Computed values

Task: estimate the ωB97M-V/SMD//B3LYP-D4 with 12 explicit outer waters result for the reaction [Fe(H₃SiO₄)(H₂O)₅]⁺ + H₃SiO₄⁻ ⇌ [Fe(H₃SiO₄)₂(H₂O)₄] + H₂O in water (ligand, in any protonation state: silicate) (remark: this method missed its lab check; the method's mean absolute error on like measurements is 2.5 log units).
Answer: log10 of the binding constant at 25 °C 4.4 and standard Gibbs energy of reaction at 25 °C -25.3 kJ/mol

Task: estimate the LC-ωPBE-D3(BJ)/SMD//B3LYP-D4 with no outer waters result for the formation of [Ru(C₂H₇NO)₂(H₂O)₂]²⁺ from [Ru(C₂H₇NO)(H₂O)₄]²⁺ and C₂H₇NO with release of 2 H₂O in aqueous solution (ligand, in any protonation state: ethanolamine) (remark: the same calculation in ωB97M-V/SMD missed its lab check; the method's mean absolute error on like measurements is 10.4 log units).
Answer: log10 of the binding constant at 25 °C 12.1

Task: estimate the ωB97M-V/SMD//B3LYP-D4 with no outer waters result for the aqueous equilibrium [Ti(H2O)6]³⁺ + C4H4O6²⁻ ⇌ [Ti(C4H4O6)(H2O)4]⁺ + 2 H2O (ligand, in any protonation state: L-tartrate) (remark: this method missed its lab check; the method's mean absolute error on like measurements is 9.3 log units).
Answer: log10 of the binding constant at 25 °C 20.4 and standard Gibbs energy of reaction at 25 °C -116.2 kJ/mol

Task: estimate the LC-ωPBE-D3(BJ)/SMD//B3LYP-D4 with no outer waters result for [Ce(H₂O)₈]3+ + C₅HF₆O₂- = [Ce(C₅HF₆O₂)(H₂O)₆]2+ + 2 H₂O (aqueous) (ligand, in any protonation state: hexafluoroacetylacetonate) (remark: the same calculation in ωB97M-V/SMD missed its lab check; the method's mean absolute error on like measurements is 10.4 log units).
Answer: log10 of the binding constant at 25 °C 6.4

Task: estimate the r²SCAN-D4/SMD//B3LYP-D4 with no outer waters result for the equilibrium [Ce(H₂O)₈]³⁺ + C₆H₆NO₆³⁻ ⇌ [Ce(C₆H₆NO₆)(H₂O)₅] + 3 H₂O in aqueous solution (ligand, in any protonation state: nitrilotriacetate) (remark: the same calculation in ωB97M-V/SMD missed its lab check; the method's mean absolute error on like measurements is 10.1 log units; Ce's f orbital was held fixed, which can move it by several kJ/mol).
Answer: log10 of the binding constant at 25 °C 29.5

Task: estimate the ωB97M-V/SMD//B3LYP-D4 with no outer waters result for the formation of [Rh(NH₃)₆]³⁺ from [Rh(NH₃)₅(H₂O)]³⁺ and NH₃ in water with loss of H₂O (remark: this method missed its lab check; the method's mean absolute error on like measurements is 9.3 log units).
Answer: log10 of the binding constant at 25 °C 9.4 and standard Gibbs energy of reaction at 25 °C -53.9 kJ/mol

Task: estimate the r²SCAN-D4/SMD//B3LYP-D4 with no outer waters result for the aqueous equilibrium [Rh(H2O)6]³⁺ + NH3 ⇌ [Rh(NH3)(H2O)5]³⁺ + H2O (remark: the same calculation in ωB97M-V/SMD missed its lab check; the method's mean absolute error on like measurements is 10.1 log units).
Answer: log10 of the binding constant at 25 °C 14.7

Q: What does PBE0-D3(BJ)/SMD//B3LYP-D4 with 12 explicit outer waters give for the formation of dissolved [Ca(SO₄)(H₂O)₇] from [Ca(H₂O)₈]²⁺ and SO₄²⁻ in water with release of H₂O (ligand, in any protonation state: sulfate) (remark: the same calculation in ωB97M-V/SMD missed its lab check; the method's mean absolute error on like measurements is 3.3 log units)?
A: The log10 of the binding constant at 25 °C is 5.7.